According to PBEsol+DMFT, PdPt3Se8 (space group R-3) has a largest lasting magnetic moment of any d shell in the paramagnetic regime of 0.065 Bohr magnetons, a largest equal-time local magnetic moment of any d shell of 0.876 Bohr magnetons and a quasiparticle mass renormalization of 1.016.